{"compound": "OH-terminated α-cristobalite SiO2(101) with 4.9 single Si-OH groups per nm²", "system": "band of the O-H stretch of weakly hydrogen-bonded OH bonded to Si (the higher in wavenumber of 2 such; 3 modes per cell) at the reacting site before the step O-H* + MoOCl4 → O-MoOCl3* + HCl, slab model with a cell area of 1.6 nm²", "method": "r²SCAN+rVV10", "remark": "such values missed their lab check in r2SCAN+rVV10; rough for a hydrogen-bonded group", "anharmonic wavenumber ν̃_anh (Morse approximation) [1/cm]": 3582}
{"compound": "amorphous In-Ga-Zn oxide (In:Ga:Zn = 5:1:3)", "system": "In atom (bonded to 5 O; 3.52 Å from the defect) at an O vacancy (charge 0; the missing O was bonded to 2 In and 2 Zn; nearest metals Zn at 1.5 Å, In at 1.9 Å, In at 2.0 Å, Zn at 2.9 Å and Zn at 3.5 Å)", "method": "HSE06 on r²SCAN geometries", "remark": "such values missed their lab check, which had only other elements; a learned potential made the glass; the structure isn't a minimum in HSE06; the sign means little, as η is near 1", "¹¹⁵In quadrupolar coupling constant C_Q [MHz]": -156}
{"compound": "wurtzite ZnO", "space_group": "P6_3mc", "system": "Cu_Zn–S_O, charge 0, spin 1/2, about Cs symmetry, nucleus: O with 4 Zn at 1.97 to 1.98 Å, 5.4 Å from the atom with the most spin", "method": "DD-PBE0 on HSE06 geometries", "remark": "the sign means little, as η is near 1", "e²qQ/h for ¹⁷O [MHz]": -0.46}
{"compound": "Si(100)-(2×1) surface with every surface dimer terminated by one F per atom", "system": "etch step (*Ge)(*Si)SiF2 + F(g) → (*Ge)SiF3 + *Si• (F• breaking the Si-Si back bond; once the site has reacted with 1 F2; Ge in place of one of the site's Si neighbours), in-plane supercell area: 1.18 nm2", "method": "HSE06-D3(BJ)//r²SCAN+rVV10 with a CCSD(T) cluster correction", "remark": "not checked against measurements; the path was followed in a higher electronic state", "ΔE from the separated reactants to the product [eV]": -3.98}
{"compound": "Si vacancy near the interface of nitrided SiO2 on Si0.75Ge0.25(110) strained to Si", "system": "2.7 Å inside Si0.75Ge0.25 measured from interface 1, 2 Ge + 2 Si first neighbours, Fermi energy at the top of the Si0.75Ge0.25 valence band, μ_Si referenced to Si", "method": "r²SCAN", "remark": "one site in one model; a nearby site is lower; a lower state of another sort isn't counted; includes a wider rearrangement of the stack; its rebonding leaves an atom further out short of a bond; not converged with the cell's size; not checked against measurements", "formation energy, charge state +2 [eV]": 3.80, "formation energy, charge state +1 [eV]": 3.14}
{"compound": "GaInZnO4", "space_group": "R3m", "system": "As_O center, ordered cell, site: O, coordination: 1 Ga + 3 Zn, defect charge: 0, unpaired electrons: 1, directional avg.", "method": "PBEsol (partly with r²SCAN force constants) + T-matrix and Boltzmann transport", "remark": "the same calculation in r2SCAN missed its lab check; leaves out scattering by the defect's spin or reorientation; the real, disordered material conducts heat much less well", "lattice contribution to the thermal conductivity at 300 K with 1 × 10¹⁷ defects per cm³ [W/m-K]": 22.7, "lattice component of the thermal conductivity at 300 K with 1 × 10¹⁸ defects per cm³ [W/m-K]": 22.4, "phononic thermal conductivity at 300 K with 1 × 10¹⁹ defects per cubic centimetre [W/m-K]": 20.0, "lattice thermal conductivity at 300 K for a defect concentration of 1 × 10²⁰ cm⁻³ [W/m-K]": 13.2}
{"compound": "reaction Ni(tmeda)Cl2* → Ni(tmeda)Cl* + Cl* on Ni/Si-terminated NiSi(111) precovered with 5.2 Cl per nm²", "system": "1.54 nm² cell, tmeda: tetramethylethylenediamine", "method": "harmonic transition-state theory on RPBE//rev-vdW-DF2", "remark": "the layer rearranges into a higher form than its reference, and a lower one may exist; the search may have missed a lower arrangement of the layer; may be too fast, as any rise to the separated fragments isn't counted; may be bound too weakly, as this method favours another spin; the reactant is unbound in this method, so this means little", "log10(k1/s⁻¹), forward step, T = 200 °C": 10.8, "log10(k1/s⁻¹), forward step, T = 300 °C": 11.1, "log10(k1/s⁻¹), forward step, T = 400 °C": 11.4}
{"compound": "MoCl5 on the fluorinated (111) surface of bixbyite In2O3 carrying 3.4 bridging F atoms per nm²", "system": "molecular adsorption, coverage 0.56 nm⁻²", "method": "HSE06-D3//r²SCAN+rVV10", "remark": "not checked against measurements; at best metastable, as a reacted form is lower in r2SCAN+rVV10; a bond of the surface opens", "adsorption energy (negative if bound) [eV]": -2.44}
{"compound": "V_Si on Si-terminated C11b MoSi2(112)", "system": "lowest-energy surface reconstruction found within the (1×1) cell", "method": "r²SCAN", "remark": "not checked against measurements; may depend on the cell's size; this form of the face wouldn't be stable in equilibrium", "harmonic TST attempt frequency for the [11-1] hop [THz]": 33, "magnitude of the imaginary phonon frequency at the diffusion saddle point, along [11-1] [THz]": 3.3}
{"compound": "solid Mg(C12H27N2Si)2 (C12H27N2Si has SMILES CC(C)(C)[N-][Si](C)(C)CN1CCCCC1)", "system": "molecular crystal, space group P21/c, 4 formula units per primitive cell", "method": "PBE0-D4//rev-vdW-DF2", "remark": "the same calculation in rev-vdW-DF2 missed its lab check on differences between like compounds", "E_sub (no ZPE or thermal corrections) [kJ mol⁻¹]": 127.7, "estimated sublimation enthalpy ΔH_sub at 298 K (static ΔE_sub − 2RT) [kJ mol⁻¹]": 122.7, "D4 London dispersion contribution to the sublimation energy (no vibrations) [kJ mol⁻¹]": 151.5}
{"compound": "F at the Al(111)/TiN(111) coincidence interface with Ti-terminated TiN", "system": "one impurity atom per 0.90 nm², near-coincidence match of 13:12 surface cells, in-plane rotation 16.1°, misfit accommodated by straining TiN -1.7% and -1.7%", "method": "r²SCAN", "remark": "not checked against measurements; an idealized interface, with no sites tried inside the TiN; the conductor would break within itself first; the fracture surfaces are metastable", "free-surface segregation energy from its most stable form, off the lattice sites beside an empty Al site, in bulk Al (negative if bound) (solute on the TiN fracture surface) [eV]": -2.91}
{"compound": "monoclinic HfO2", "system": "S_O–H_i, oxygen site having 3 hafnium neighbours, mean distance 2.08 Å, excess of spin-up over spin-down worth 0 μB at charge +3 and 1 μB at charge +2", "method": "HSE06", "remark": "it has rearranged away from the named sites; one charge is never the lowest (negative U); such barriers missed their lab check, and real ones can be far lower", "Marcus-theory energy barrier to electron capture, initial charge +3 [eV]": 0.11}
{"compound": "bare tetragonal SrTiO3(001), TiO2-ended", "system": "ordered monolayer of the phosphonic acid C4H11O3P (R-PO(OH)2 → RPO3H* + H*, R = butyl, H* on a surface anion), 4.95 molecules/nm², 3 per cell", "method": "rev-vdW-DF2", "remark": "a proton has passed between the heads, so the equation gives their average form", "tail gauche bond count [per cell]": 0, "average number of bonds formed with the substrate [per molecule]": 1.33, "average adsorbate–substrate bond length d(O–Ti) [Å]": 1.98}
{"compound": "ZrS2", "space_group": "P-3m1", "system": "1T, (0001)[2-1-10] shear, other stresses relaxed", "method": "r²SCAN+rVV10", "remark": "the indices depend on the axes' setting, which may be turned 180° about c from the usual one", "lowest Christoffel eigenvalue ρv² over all propagation directions at 7% shear strain [GPa]": 1.9}
{"compound": "Ag in the core of a Σ7 (0001) twist GB in hexagonal close-packed Ru", "system": "Ru-site substitution, solute areal density 0.75 nm⁻²", "method": "r²SCAN + Landauer transport", "remark": "this method missed its lab check on pure metals' clean boundaries; may not be converged", "increase in resistance-area product over the clean boundary [fΩ m²]": 0.005, "ASR (area-specific resistance) [fΩ m²]": 0.633, "mean electron reflectivity [%]": 51.6, "specific Landauer conductance (per unit area) [×10¹⁵ S/m²]": 0.8157}
{"compound": "Sb substituting for one Ni atom 2.0 Å beneath the (111) surface of ferromagnetic Ni", "method": "rev-vdW-DF2", "Sb height above the topmost atoms of the clean surface [Å]": -1.90, "off-center displacement of Sb [Å]": 0.09, "nearest Sb–Ni separation [Å]": 2.52, "net charge on antimony (Bader partitioning) [e]": 0.54, "Δm of the slab [μB]": -3.4, "maximum atomic displacement d_max in the host [Å]": 0.19}
{"compound": "protonolysis reaction SiHCl2I(g) + HI(g) → SiCl2I2(g) + H2(g)", "method": "r²SCAN-D4//ωB97X-D3(BJ)", "H(products) − H(reactants) at 298 K [kJ mol⁻¹]": -60.8}
{"compound": "gaseous Ti(C9H16NO2)2(NEt2)2 (C9H16NO2 has SMILES COCCCN=C(C)C=C(C)[O-])", "system": "from the C2/c crystal, 2 f.u. per primitive cell, hypothetical, assumed isostructural with the Zr analogue", "method": "r²SCAN on an unrelaxed geometry taken from a crystal", "energy difference E(S = 1) minus E(S = 0) [kJ mol⁻¹]": 163}
{"compound": "amorphous oxide of Ga and Zn in the atomic ratio 1:5", "system": "O atom (neighbours Ga at 1.84 Å (which has 4 O), Zn at 1.93 Å (4 O), Zn at 2.03 Å (5 O), Zn at 2.04 Å (4 O); 3.05 Å from the defect) at interstitial H (charge -1; as H on metal; nearest metals Zn at 1.7 Å, Zn at 1.8 Å, Zn at 2.9 Å, Zn at 3.0 Å and Ga at 3.1 Å)", "method": "HSE06 ΔSCF on r²SCAN geometries", "remark": "not checked against measurements; a learned potential made the glass; usually not the lowest form at this charge; without the cell's charged background, about 0.2 eV higher per unit of positive charge", "O 1s core-level binding energy shift relative to the O average in the defect-free film [eV]": 0.15}
{"compound": "reaction cyclo[CCHCHCHCH]* → cyclo[CCCHCHCH]* + H* on Al-terminated Ni2Al3(10-11)", "method": "harmonic transition-state theory on rev-vdW-DF2", "remark": "this method missed its lab check on barriers; the barrier may be far too high, as the path may not begin at the reactant's lowest pose", "log10(k1/s⁻¹), forward step, T = 200 °C": 0.0, "log10(k1/s⁻¹), forward step, T = 300 °C": 2.3, "log10(k1/s⁻¹), forward step, T = 400 °C": 3.9, "log10(k_rev/s⁻¹) at 300 °C, per site at unit coverages": -1.8}
{"compound": "amorphous phase of In-Ga-Zn-O with 1:4:1 cation stoichiometry", "system": "O atom (of those within 4 Å) whose 1s level changes most at an O vacancy holding two H (charge 0)", "method": "LAK on r²SCAN geometries", "remark": "such values missed their lab check; a learned potential made the glass; some sites include a lasting rearrangement of the glass", "mean absolute nuclear quadrupole coupling constant C_Q of oxygen-17 across 8 sites [MHz]": 3.25, "min abs(C_Q) of ¹⁷O over 8 sites [MHz]": 1.09, "¹⁷O NMR quadrupolar coupling magnitude abs(C_Q), highest of 8 sites [MHz]": 5.93, "spread (1 s.d.) in the absolute value of the nuclear quadrupole coupling constant C_Q of ¹⁷O among 8 sites [MHz]": 1.49}
{"compound": "rhombohedral AlLaO3", "system": "Mg_Al–Sr_La, defect charge of 0", "method": "r²SCAN", "Bader charge of one O atom 1.6 Å from the defect center [e]": -1.53, "Bader charge of one O atom 1.8 Å from the defect center [e]": -1.52, "Bader charge of one O atom 1.9 Å from the defect center [e]": -0.85, "O Bader charge averaged over 3 atoms located 3.1 Å from the center of the defect [e]": -1.55, "O Bader charge averaged over 2 atoms located 3.2 Å from the center of the defect [e]": -1.54, "O Bader charge averaged over 3 atoms located 3.3 Å from the center of the defect [e]": -1.55}
{"compound": "amorphous oxide of In and Ga in the atomic ratio 1:2", "system": "In atom (bonded to 6 O at 2.07 to 2.54 Å), defect-free quenched configuration #6", "method": "r²SCAN with semicore states", "remark": "such values missed their lab check, which had only other elements; a learned potential made the glass", "¹¹⁵In quadrupolar coupling constant C_Q [MHz]": 310}
{"compound": "bixbyite Y2O3", "system": "Ge_Y–Si_Y, charge -2, on the Y site with 6 O at 2.25 to 2.33 Å, atom: O with 1 Si at 1.65 Å and 2 Y at 2.41 Å, 1.7 Å from the defect", "method": "PBEsol ΔSCF on r²SCAN geometries", "remark": "such values missed their lab check", "binding-energy shift of the O 1s photoemission peak from its position in the defect-free material [eV]": -0.05}